{"compound": "cubic zinc titanium oxide (Zn6TiO8)", "space_group": "Fm-3m, No. 225", "system": "uniaxially strained by +1.5% along [111]", "method": "r2SCAN+D3(BJ)-ATM", "calculated band-gap energy [eV]": 2.11}
{"compound": "hexagonal AuZn intermetallic", "space_group": "P-6m2, No. 187", "lab value": "AuZn (CsCl type, Pm-3m): band gap 0 eV (a metal, no gap)", "method": "HSE12s", "calculated band-gap energy [eV]": 0.00}
{"compound": "tetragonal Y3CuZn2 intermetallic", "space_group": "P4/mmm, No. 123", "method": "HISS", "calculated band-gap energy [eV]": 0.00}
{"compound": "rhombohedral LaAlPAs", "space_group": "R3m, No. 160", "method": "HSE06 hybrid DFT", "calculated band-gap energy [eV]": 1.90}
{"compound": "CuAuGa2S4", "space_group": "I-4", "system": "on the lattice of CuAuAl2S4", "method": "DFT (PBEsol)", "calculated band-gap energy [eV]": 0.47}
{"compound": "cubic calcium aluminum tantalum oxide (Ca2AlTaO6)", "space_group": "Fm-3m, No. 225", "method": "r2SCAN meta-GGA", "calculated band-gap energy [eV]": 4.09}
{"compound": "tetragonal VCrW intermetallic", "space_group": "I4mm, No. 107", "method": "PBEsol+DMFT", "calculated band-gap energy [eV]": 0.00}
{"compound": "tetragonal cobalt iridium nickel silicide (Co3Ir3Ni2Si4)", "space_group": "I-42m, No. 121", "method": "HSEsol", "calculated band-gap energy [eV]": 0.00}
{"compound": "orthorhombic zinc bismuth iodide (ZnBiI)", "space_group": "Cmcm, No. 63", "system": "uniaxially strained by +0.8% along [001]", "method": "rVV10", "calculated band-gap energy [eV]": 0.00}
{"compound": "trigonal calcium magnesium telluride (Ca2MgTe3)", "space_group": "P-3m1, No. 164", "method": "SCAN+rVV10", "calculated band-gap energy [eV]": 2.00}
{"compound": "orthorhombic scandium zirconium nitride (Sc2ZrN2)", "space_group": "Immm, No. 71", "method": "HSE06 hybrid DFT", "calculated band-gap energy [eV]": 0.00}
{"compound": "CdIn2O4", "space_group": "P-42m", "method": "DFT-LDA", "calculated band-gap energy [eV]": 0.69}